Computed values

Ti14Sr3N21 [P3]
functional: r²SCAN
cell volume per atom: 12.4 Å³ per atom